crystal, system, method, principal ¹⁴N hyperfine value (smallest in size) [MHz], principal ¹⁴N hyperfine value (middle in size) [MHz], principal ¹⁴N hyperfine value (largest in size) [MHz], core-polarization part of the isotropic ¹⁴N hyperfine coupling [MHz]
AlN, "Ca dopant on an Al site adjacent to a B dopant on an Al site, charge 0, spin 1/2, about Cs symmetry, nucleus: N with 1 B at 1.44 Å, 2 Al at 1.89 Å and 1 Ca at 2.25 Å, 3.36 Å from the atom with the most spin", HSE06, -0.04, -0.11, 3.96, -1.26